First-principles data

Task: estimate the DD-RSH-CAM result for trigonal BaMg₂As₂ (#164) (keeping the BaMg₂P₂ lattice).
Answer: calculated direct band gap 2.363 eV

Task: estimate the hybrid DFT (HSE06) result for cubic CaIn₂Se₄ (#227).
Answer: calculated direct band gap 1.799 eV and mh* (harmonic average over directions) 0.784 m0

Q: What does DFT (r2SCAN) give for triclinic ZnIn₃SbTe₄ (#1)?
A: The calculated direct band gap is 1.169 eV.

Task: estimate the HISS result for rock-salt CaTe (Fm-3m) (at 1.5 GPa).
Answer: calculated direct band gap 3.862 eV